Simulation summary

Task: estimate the scalar-relativistic r2SCAN result for an isolated Nb⁰–Mo⁰ atom pair (lowest electronic state found, classical scattering, repulsive part of the potential, vs. center-of-mass energy) (remark: not checked against measurements).
Answer: momentum transfer cross-section σmt at a collision energy of 100 eV 4.37 Å², momentum transfer cross-section σmt at a collision energy of 300 eV 2.97 Å², momentum transfer cross-section σmt at a collision energy of 1000 eV 1.72 Å² and momentum transfer cross-section σmt at a collision energy of 3000 eV 0.904 Å²

Task: estimate the RPBE at r2SCAN's lattice result for a defect pair of an interstitial nitrogen atom and phosphorus at the silicon position in 4H-SiC (4H polytype, charge 0, Cs symmetry, local vibrational mode: the 2nd highest of 3) (remark: may lie within the host's longitudinal optical band).
Answer: harmonic vibrational frequency 983 cm⁻¹

Task: estimate the transition-state theory on rev-vdW-DF2//r2SCAN+rVV10 result for the reaction Hf(NMe2)4 → Hf(NMe2)3* + NMe2* (Hf(NMe2)4 = tetrakis(dimethylamido)hafnium) at a full inhibitor layer of acetylacetone (enol) (bound by Hacac → C5H7O2* + ½ H2; 2.7 per nm²) on bare W(110) surface (surface cell area 1.48 nm², p = 10 Pa) (remark: not checked against measurements; an unconfirmed saddle; the inhibitors move aside, over an unknown barrier; the product can fall back, so it assumes a further step that takes 1 s; with estimated vibrations).
Answer: log₁₀ of the net reaction rate per surface site (s⁻¹) at 150 °C, side reactions ignored -24.5, log₁₀ of the net reaction rate per surface site (s⁻¹) at 250 °C, side reactions ignored -21.2 and log₁₀ of the net reaction rate per surface site (s⁻¹) at 350 °C, side reactions ignored -19.9

Task: estimate the scalar-relativistic Hartree-Fock result for a homonuclear pair of neutral platinum atoms in isolation (lowest state found, E(AB) − E(A) − E(B)) (remark: not checked against measurements).
Answer: interatomic potential at 1 Å 330.7 eV and interatomic potential at 1.1 Å 205.3 eV